First-principles data

Be1 S1 in R3m, rhombohedral by r2SCAN meta-GGA (remark: signs depend on the cell's orientation) -> piezoelectric constant d15 1.7 pC/N, piezoelectric constant d22 -0.9 pC/N, piezoelectric constant d31 0.8 pC/N, piezoelectric constant d33 -1.6 pC/N
Cd1 Hg1 Te2 in Cm, monoclinic by r²SCAN+rVV10 and r²SCAN (remark: signs depend on the cell's orientation) -> piezoelectric constant d11 0.5 pC/N, piezoelectric constant d12 -2.4 pC/N, piezoelectric constant d13 0.7 pC/N, piezoelectric constant d15 4.7 pC/N, piezoelectric constant d24 -2.8 pC/N, piezoelectric constant d26 -7.5 pC/N
Cu2GaBSe4 in I-4 by r2SCAN meta-GGA (remark: signs depend on the cell's orientation) -> piezoelectric constant d14 -0.5 pC/N, piezoelectric constant d15 0.2 pC/N, piezoelectric constant d31 -0.8 pC/N, piezoelectric constant d36 1.9 pC/N
Hf1 Mg1 O6 V2 in P1, triclinic by r²SCAN+U and HSE06 (remark: signs depend on the cell's orientation) -> piezoelectric constant d11 -0.7 pC/N, piezoelectric constant d12 0.2 pC/N, piezoelectric constant d13 0.6 pC/N, piezoelectric constant d14 4.2 pC/N, piezoelectric constant d15 2.7 pC/N, piezoelectric constant d16 2.3 pC/N
Bi1 Ga1 Mg2 O6 in R3, rhombohedral by r2SCAN meta-GGA (remark: signs depend on the cell's orientation) -> piezoelectric constant d11 -0.4 pC/N, piezoelectric constant d14 -0.1 pC/N, piezoelectric constant d15 -4.9 pC/N, piezoelectric constant d22 -1.4 pC/N, piezoelectric constant d31 0.4 pC/N, piezoelectric constant d33 -0.2 pC/N
Cd1 Mg1 Te2 in Pmc21, orthorhombic by r²SCAN+rVV10 and r²SCAN (remark: signs depend on the cell's orientation) -> piezoelectric constant d15 9.0 pC/N, piezoelectric constant d24 9.3 pC/N, piezoelectric constant d31 2.7 pC/N, piezoelectric constant d32 2.6 pC/N, piezoelectric constant d33 -4.8 pC/N
TeO2 in C2 by r2SCAN meta-GGA (remark: signs depend on the cell's orientation) -> piezoelectric constant d34 -200 pC/N, piezoelectric constant d36 82.5 pC/N
I1 O6 Rb1 Sn1 in P6322, hexagonal by r2SCAN meta-GGA (remark: signs depend on the cell's orientation) -> piezoelectric constant d14 1.1 pC/N
NaLiB4O7 in Fdd2 by r2SCAN meta-GGA (remark: signs depend on the cell's orientation) -> piezoelectric constant d15 -3.0 pC/N, piezoelectric constant d24 2.5 pC/N, piezoelectric constant d31 0.2 pC/N, piezoelectric constant d32 8.4 pC/N, piezoelectric constant d33 -11.4 pC/N
Al1 Ba2 S5 Sc1 in Cmc21, orthorhombic by r²SCAN+rVV10 and r²SCAN (remark: signs depend on the cell's orientation) -> piezoelectric constant d15 1.4 pC/N, piezoelectric constant d24 -0.4 pC/N, piezoelectric constant d31 -1.4 pC/N, piezoelectric constant d32 8.9 pC/N, piezoelectric constant d33 -6.1 pC/N
F1 O5 V3 in Pmn21, orthorhombic by r²SCAN+U and HSE06 (remark: signs depend on the cell's orientation) -> piezoelectric constant d15 -2.5 pC/N, piezoelectric constant d24 9.5 pC/N, piezoelectric constant d31 1.4 pC/N, piezoelectric constant d32 -0.7 pC/N, piezoelectric constant d33 1.7 pC/N
As1 Ba1 in P-62m, hexagonal by r²SCAN+rVV10 and r²SCAN (remark: signs depend on the cell's orientation) -> piezoelectric constant d11 -2.6 pC/N